Computed values

## diffusion of F along the Σ9 (114)[1-10] symmetric tilt grain boundary of fcc Ir
RPBE results
remark: the same calculation in r2SCAN missed its lab check
segregation energy referenced to the solute's lowest-energy site in bulk Ir (negative values favor segregation): -1.54 eV